SiOCH, modeled as methylated amorphous SiO2 with 2.8 Si-CH3 and 1.4 OH per nm², reaction O-H* + Hf(MeCp)2Me2 → O-Hf(MeCp)Me2* + MeCpH (Hf(MeCp)2Me2 = dimethylbis(methylcyclopentadienyl)hafnium), in-plane cell area 1.45 nm², pressure of the gas 10 Pa; transition-state theory on ωB97M-V//r2SCAN+rVV10 (remark: r2SCAN+rVV10 missed its lab check on sticking probabilities; one patch of a glass that a learned potential made; the slab may have a lower form; with estimated vibrations); log10 of net reaction events per site per second at 150 °C, disregarding competing reactions -9.4; log10 of net reaction events per site per second at 250 °C, disregarding competing reactions -8.1; log10 of net reaction events per site per second at 350 °C, disregarding competing reactions -7.2; log10 of net reaction events per site per second at 450 °C, disregarding competing reactions -6.6
pristine W(110), reaction WCl5 → WCl4* + Cl* at a full inhibitor layer of acetylacetone (enol) (bound by Hacac → C5H7O2* + ½ H2; 2.7 per nm²), in-plane cell area 1.48 nm², pressure of the gas 10 Pa; transition-state theory on optB88-vdW//r2SCAN+rVV10 (remark: not checked against measurements; from a constrained structure, not a true saddle; the adsorbed precursor is ionized, so this holds only at about one per cell; the product can fall back, so it assumes a further step that takes 1 s; the top may be a constrained point on the way into the layer; with estimated vibrations); log10 of net reaction events per site per second at 250 °C, disregarding competing reactions -13.5; log10 of net reaction events per site per second at 400 °C, disregarding competing reactions -13.6; log10 of net reaction events per site per second at 550 °C, disregarding competing reactions -13.6
β-Si3N4(0001) with 6.0 OH and 6.0 NH per nm², reaction O-H* + MoO2Br2 → O-MoO2Br* + HBr, 1.50 nm² cell, gas at 10 Pa; transition-state theory on HSE06-D3(BJ)//r2SCAN+rVV10 (remark: r2SCAN+rVV10 missed its lab check on sticking probabilities; the slab has a lower form); log10 of net reaction events per site per second at 150 °C, disregarding competing reactions -0.5; log10 of net reaction events per site per second at 250 °C, disregarding competing reactions -0.5; log10 of net reaction events per site per second at 350 °C, disregarding competing reactions -0.5; log10 of net reaction events per site per second at 450 °C, disregarding competing reactions -0.4
clean (100)-oriented TiN surface, reaction AlHMe2 → AlMe2* + H* (AlHMe2 = hydridodimethylaluminium), in-plane cell area 1.16 nm², pressure of the gas 10 Pa; transition-state theory on rev-vdW-DF2//r2SCAN+rVV10 (remark: this method missed its lab check on sticking probabilities; a structure isn't fully relaxed; the product can fall back, so it assumes a further step that takes 1 s; with estimated vibrations); log10 of net reaction events per site per second at 150 °C, disregarding competing reactions -17.2; log10 of net reaction events per site per second at 250 °C, disregarding competing reactions -14.1; log10 of net reaction events per site per second at 350 °C, disregarding competing reactions -11.9; log10 of net reaction events per site per second at 450 °C, disregarding competing reactions -10.7
pristine Mo(110), reaction MoOF4 → MoOF3* + F* at a full inhibitor layer of (dimethylamino)trimethylsilane (bound by SiMe3(NMe2) → SiC5H14N* + ½ H2; 2.0 per nm²), in-plane cell area 1.54 nm², pressure of the gas 10 Pa; transition-state theory on rev-vdW-DF2//r2SCAN+rVV10 (remark: not checked against measurements; the inhibitors move aside, over an unknown barrier; the product can fall back, so it assumes a further step that takes 1 s; with estimated vibrations); log10 of net reaction events per site per second at 250 °C, disregarding competing reactions 0.7; log10 of net reaction events per site per second at 400 °C, disregarding competing reactions 0.6; log10 of net reaction events per site per second at 550 °C, disregarding competing reactions 0.5
pristine Ru(0001), reaction HfCp(NMe2)3 → Hf(C5H5)(NMe2)2* + NMe2* (HfCp(NMe2)3 = (cyclopentadienyl)tris(dimethylamido)hafnium) at a full inhibitor layer of ethanol (bound by EtOH → C2H5O* + ½ H2; 5.7 per nm²), less one molecule per cell,, in-plane cell area 1.57 nm², pressure of the gas 10 Pa; transition-state theory on rev-vdW-DF2//r2SCAN+rVV10 (remark: not checked against measurements; a product has no bond to the surface, and might desorb; an unconfirmed saddle; the inhibitors move aside, over an unknown barrier; with estimated vibrations); log10 of net reaction events per site per second at 150 °C, disregarding competing reactions -18.5; log10 of net reaction events per site per second at 250 °C, disregarding competing reactions -16.3; log10 of net reaction events per site per second at 350 °C, disregarding competing reactions -14.8
amorphous HfO2 with 6.7 OH per 100 Å² of surface, reaction [C2H2N3]* + Hf(NMe2)4 → NMe2* + [C2H2N3]Hf(NMe2)3* (Hf(NMe2)4 = tetrakis(dimethylamido)hafnium) at a full inhibitor layer of 1,2,4-triazole (bound by triazole + OH* → C2H2N3* + H2O; 4.2 per nm²), in-plane cell area 1.19 nm², pressure of the gas 10 Pa; transition-state theory on r2SCAN+rVV10 (remark: not checked against measurements; an unconfirmed saddle; one patch of a glass that a learned potential made; the product can fall back, so it assumes a further step that takes 1 s; with estimated vibrations); log10 of net reaction events per site per second at 150 °C, disregarding competing reactions -9.8; log10 of net reaction events per site per second at 250 °C, disregarding competing reactions -11.9; log10 of net reaction events per site per second at 350 °C, disregarding competing reactions -13.3
pristine Cu(111), reaction Hf(NEtMe)4 → Hf(NEtMe)3* + NEtMe* (Hf(NEtMe)4 = tetrakis(ethylmethylamido)hafnium) at a full inhibitor layer of 3-hexyne (bound by hexyne → C6H9* + ½ H2; 2.7 per nm²), less one molecule per cell,, in-plane cell area 1.48 nm², pressure of the gas 10 Pa; transition-state theory on rev-vdW-DF2//r2SCAN+rVV10 (remark: not checked against measurements; the inhibitors move aside, over an unknown barrier; the product can fall back, so it assumes a further step that takes 1 s; with estimated vibrations); log10 of net reaction events per site per second at 150 °C, disregarding competing reactions -25.3; log10 of net reaction events per site per second at 250 °C, disregarding competing reactions -23.6; log10 of net reaction events per site per second at 350 °C, disregarding competing reactions -22.5
Ge(100)-(2×1), with one H on each dimer atom, reaction Ge2H6 → GeH3* + GeH3*, 1.28 nm² cell, gas at 10 Pa; transition-state theory on optB88-vdW//r2SCAN+rVV10 (remark: r2SCAN+rVV10 missed its lab check on sticking probabilities; with estimated vibrations); log10 of net reaction events per site per second at 150 °C, disregarding competing reactions -21.5; log10 of net reaction events per site per second at 250 °C, disregarding competing reactions -17.3; log10 of net reaction events per site per second at 350 °C, disregarding competing reactions -14.4; log10 of net reaction events per site per second at 450 °C, disregarding competing reactions -12.3
amorphous Al2O3 with 7.2 OH per nm², reaction HfCl4 → HfCl3* + Cl*, 1.11 nm² cell, gas at 10 Pa; transition-state theory on optB88-vdW//r2SCAN+rVV10 (remark: r2SCAN+rVV10 missed its lab check on sticking probabilities; includes a surface proton's move; one patch of a glass that a learned potential made; other bonds change too; the product can fall back, so it assumes a further step that takes 1 s; the product is barely a minimum; the slab has a lower form); log10 of net reaction events per site per second at 150 °C, disregarding competing reactions -0.6; log10 of net reaction events per site per second at 250 °C, disregarding competing reactions -0.5; log10 of net reaction events per site per second at 350 °C, disregarding competing reactions -0.4; log10 of net reaction events per site per second at 450 °C, disregarding competing reactions -0.4
H/Si(100)-(2×1) at one H per dimer atom, reaction Ru(chd)(CO)3 → Ru(chd)(CO)2* + CO (Ru(chd)(CO)3 = tricarbonyl(1,3-cyclohexadiene)ruthenium), in-plane cell area 1.18 nm², pressure of the gas 10 Pa; transition-state theory on optB88-vdW//r2SCAN+rVV10 (remark: r2SCAN+rVV10 missed its lab check on sticking probabilities); log10 of net reaction events per site per second at 150 °C, disregarding competing reactions -9.9; log10 of net reaction events per site per second at 250 °C, disregarding competing reactions -8.1; log10 of net reaction events per site per second at 350 °C, disregarding competing reactions -6.8; log10 of net reaction events per site per second at 450 °C, disregarding competing reactions -5.8